When L10 VRh is calculated with DFT-r2SCAN, the reflectivity for light of wavelength 450 nm is 65 %, the reflectivity for light of wavelength 550 nm is 68 %, the reflectivity for light of wavelength 633 nm is 66 % and the reflectivity for light of wavelength 650 nm is 65 %.
We ran DFT-r2SCAN on tetragonal Mg5CuAu4 (No. 123) and found that its reflectivity for light of wavelength 450 nm is 87 %, its reflectivity for light of wavelength 550 nm is 87 %, its reflectivity for light of wavelength 633 nm is 86 % and its reflectivity for light of wavelength 650 nm is 86 %.
We ran DFT-r2SCAN on Ti2Ta3Nb2 (C2/m) and found that its reflectivity for light of wavelength 450 nm is 48 %, its reflectivity for light of wavelength 550 nm is 44 %, its reflectivity for light of wavelength 633 nm is 55 % and its reflectivity for light of wavelength 650 nm is 58 %.
We ran DFT-r2SCAN on tetragonal TiTa (No. 129) and found that its reflectivity for light of wavelength 450 nm is 42 %, its reflectivity for light of wavelength 550 nm is 43 %, its reflectivity for light of wavelength 633 nm is 54 % and its reflectivity for light of wavelength 650 nm is 58 %.
When hexagonal LaAg2Sn (No. 194) is calculated with DFT-r2SCAN, the reflectivity for light of wavelength 450 nm is 49 %, the reflectivity for light of wavelength 550 nm is 50 %, the reflectivity for light of wavelength 633 nm is 49 % and the reflectivity for light of wavelength 650 nm is 49 %.
When rhombohedral Ag3IrBr8 (No. 166) is calculated with r2SCAN+rVV10, the reflectivity for light of wavelength 450 nm is 12 %, the reflectivity for light of wavelength 550 nm is 12 %, the reflectivity for light of wavelength 633 nm is 10 % and the reflectivity for light of wavelength 650 nm is 11 %.
When orthorhombic V2WRu5 (No. 55) is calculated with DFT-r2SCAN, the reflectivity for light of wavelength 450 nm is 66 %, the reflectivity for light of wavelength 550 nm is 66 %, the reflectivity for light of wavelength 633 nm is 64 % and the reflectivity for light of wavelength 650 nm is 64 %.
We ran DFT-r2SCAN on ZrTi2Pd (P4/mmm) and found that its reflectivity for light of wavelength 450 nm is 53 %, its reflectivity for light of wavelength 550 nm is 59 %, its reflectivity for light of wavelength 633 nm is 63 % and its reflectivity for light of wavelength 650 nm is 64 %.
When Ce2VWN6 (P21/c) is calculated with DFT-r2SCAN, the reflectivity for light of wavelength 450 nm is 43 %, the reflectivity for light of wavelength 550 nm is 47 %, the reflectivity for light of wavelength 633 nm is 47 % and the reflectivity for light of wavelength 650 nm is 47 %.
We ran DFT-r2SCAN on Ni3Te4 (C2/m) and found that its reflectivity for light of wavelength 450 nm is 46 %, its reflectivity for light of wavelength 550 nm is 61 %, its reflectivity for light of wavelength 633 nm is 68 % and its reflectivity for light of wavelength 650 nm is 69 %.
When cubic ScRuPtIn (No. 216) is calculated with DFT-r2SCAN, the reflectivity for light of wavelength 450 nm is 46 %, the reflectivity for light of wavelength 550 nm is 43 %, the reflectivity for light of wavelength 633 nm is 47 % and the reflectivity for light of wavelength 650 nm is 48 %.
We ran DFT-r2SCAN on BaPt2Al3 (Cmcm) and found that its reflectivity for light of wavelength 450 nm is 46 %, its reflectivity for light of wavelength 550 nm is 51 %, its reflectivity for light of wavelength 633 nm is 53 % and its reflectivity for light of wavelength 650 nm is 53 %.